DFT results

[DFT-PBE] YHf2Zr (Pmm2), +2.4% uniaxial strain along [001]: N(E) within ~0.2 eV of E_F = 0.882 states/eV per atom, average Fermi velocity = 2.752 10⁵ m/s, strain energy = 5.085 meV/atom, axial stress under uniaxial loading (tensile positive) = 2.607 GPa
[DFT-PBEsol] Sr2RuNbO6 (C2/m), -1% uniaxial strain along [010]: N(E) within ~0.2 eV of E_F = 0.331 states/eV per atom, spin polarisation of the electronic states near the Fermi level = -71.70 %, maximum local spin moment = 0.750 μ_B, strain energy = 0.823 meV/atom, axial stress under uniaxial loading (tensile positive) = -1.957 GPa